First-principles data

Q: What does PBEsol give for SrPdN (space group P42/mmc)?
A: The electrical resistivity of a square nanowire 8 nm wide at 300 K is 6.2 micro-ohm cm.

Task: estimate the r²SCAN+rVV10, averaged at 300 K result for BiMg3Br3 (space group No. 221).
Answer: average hole effective mass 0.62 m_0

Task: estimate the r²SCAN result for Cs2KAsO4 (space group No. 44).
Answer: atomic volume 23.0 A^3/atom

Q: What does r²SCAN give for Zr2AsN (space group No. 194)?
A: The minimum over directions of the r2SCAN phonon-limited resistivity ρ at 300 K is 20.17 micro-ohm cm, the resistivity ratio of the least conductive to the most conductive direction at the r2SCAN level is 1.4, the phonon contribution to the resistivity at 77 K (Ziman formula, r2SCAN meta-GGA) is 2.11 micro-ohm cm, the phonon-limited temperature coefficient of resistivity α (r2SCAN, 300 K) is 0.416 % per K, the electron mean free time in the Drude model at 300 K is 23.2 fs and the plasma energy ħω_p (r2SCAN) is 3.08 eV.

Q: What does r²SCAN+rVV10 give for ZrCuSi2 (space group P4/nmm)?
A: The magnetic moment is 0.00 μ_B/atom.

Q: What does r²SCAN+rVV10 give for ZnSb2 (space group No. 141)?
A: The crystal density is 5.72 g/cc, the cohesive energy per atom is 2.46 eV/atom and the electronic density of states at the Fermi level N(EF) is 0.069 per eV per atom.

Task: estimate the DD-r²SCANH with spin-orbit coupling result for K4CdP2 (space group R-3m).
Answer: DD-r²SCANH direct–fundamental gap difference Eg,dir − Eg 0.09 eV

Task: estimate the the Bethe-Salpeter equation (on r²SCAN's bands, from G0W0's gap) result for BeP2O4F4 (space group No. 15).
Answer: computed first bright exciton energy (based on the G0W0 gap) 9.00 eV

Q: What does at 0 K, r²SCAN give for KSCN (space group No. 46)?
A: The maximum rij^S is 4.23 pm/V, the largest product of refractive index cubed and clamped Pockels coefficient is 19.5 pm/V and the maximum clamped electro-optic figure of merit n³r/ε (ε along the field) is 3.32 pm/V.

Q: What does r²SCAN give for Na2VO2(BO3) (space group Pm)?
A: The enthalpy of formation is -2.40 eV/atom.

Q: What does r²SCAN+rVV10 give for TaO2Br (space group No. 63)?
A: The computed band gap is 2.03 eV.

Task: estimate the the Bethe-Salpeter equation (on r²SCAN's bands) result for K4H3Cl (space group No. 221).
Answer: BSE-calculated electron–hole binding energy of the lowest-lying spin-singlet exciton 1.126 eV, energy separation from S1 to the first bright excitonic state 0.000 meV, first bright exciton's total oscillator strength 6.95 per nm³ and singlet–triplet energy gap ΔEST 494.6 meV